PBEsol predicts that intermetallic Ni₃Sn₂Bi₂ (C2/m) ((001)-plane biaxial strain: -1.5%) has an electronic density of states near the Fermi level (within about 0.2 eV) of 0.455 states/eV per atom, a ΔE vs. the undeformed cell of 3.974 meV atom⁻¹ and an average in-plane stress (σxx + σyy)/2 (tensile > 0) of -2.260 GPa.

PBEsol predicts that titanium molybdenum nickel silicide (Ti₂MoNiSi₄) (Pm) (+6.75% shear, axes [010] and [001]) has an electronic density of states near the Fermi level (within about 0.2 eV) of 0.381 states/eV per atom, a ΔE vs. the undeformed cell of 30.04 meV atom⁻¹ and a shear stress of 10.19 GPa.

WC gives Pd₂Ni₂GeSi₃ (Pm) (ε_biax = +3% in the (001) plane, all other strains zero) an electronic density of states near the Fermi level (within about 0.2 eV) of 0.310 states/eV per atom, a ΔE vs. the undeformed cell of 25.38 meV atom⁻¹ and an average in-plane stress (σxx + σyy)/2 (tensile > 0) of 9.174 GPa.

PBE predicts that Sn₂HgSeTe₂ (P-3m1) ((0001)-plane biaxial strain: -0.5%) has an electronic density of states near the Fermi level (within about 0.2 eV) of 0.391 states/eV per atom and an average in-plane stress (σxx + σyy)/2 (tensile > 0) of -0.261 GPa.